compound  space group  system  theory  remark  result  measured
alpha-quartz silicon(IV) oxide  P3221, no. 154  -  HSEsol  -  theoretical largest gap near E_F 7.680 eV; theoretical energy separation between the highest filled and lowest empty states 7.680 eV  band gap = 9.0 eV (quartz, approximate)
NbRhP  Pnma  neutral Nb-on-Rh antisite, 24-atom cell, from the pure elements  DFT-HSE06  doubtful: it includes the strain energy of another functional's geometry  E_form 0.87 eV  -
Co9Se8  I4/mmm, no. 139  neutral Se monovacancy (VSe) (5-fold site), 34-atom cell  DFT-PBEsol  -  electronic density of states near the Fermi level (within about 0.4 eV) 0.769 states/eV per atom; spin polarization P close to the Fermi level -16.29 %; total magnetic moment per cell 4.318 Bohr magnetons; largest local magnetic moment (spin contribution) 1.110 Bohr magnetons  -
CuP4  -  (010)-oriented film, about 7 Å thick, with As for the outermost P  DFT-HSE06  -  work function 4.88 eV  -